Q: What does r2SCAN meta-GGA give for the V-Cr-Rh-Ir compound VCrRhIr (space group Pmmm, no. 47)?
A: The net magnetization is 0.00 μB per atom.

Q: What does r2SCAN meta-GGA give for the Sc-Zr-Cu-Ga compound ScZrCuGa (space group F-43m, no. 216)?
A: The mean atoms-in-molecules (AIM) basin volume for Sc is 11.6 Å^3, the mean atoms-in-molecules (AIM) basin volume for Zr is 16.8 Å^3, the mean atoms-in-molecules (AIM) basin volume for Cu is 19.8 Å^3 and the mean atoms-in-molecules (AIM) basin volume for Ga is 23.7 Å^3.

Task: estimate the r²SCAN shifted to the HSE06 gap+SOC result for strontium bismuth antimonide (Sr6Bi3Sb) (space group P2_1/c, no. 14).
Answer: calculated absorption threshold measured from the band-gap energy 0.00 eV, optical absorption edge at 10 μm⁻¹ (direct transitions only) 1.57 eV, optical absorption coefficient for vertical transitions at a wavelength of 589 nm 29 per μm and η_max of an ideal 0.5 μm thick solar cell (direct transitions only) 16.6 %

Task: estimate the r2SCAN meta-GGA result for FrBrF4 (space group Immm, no. 71).
Answer: mean atoms-in-molecules (AIM) basin volume for Fr 39.2 Å^3, mean atoms-in-molecules (AIM) basin volume for Br 18.5 Å^3 and mean atoms-in-molecules (AIM) basin volume for F 16.1 Å^3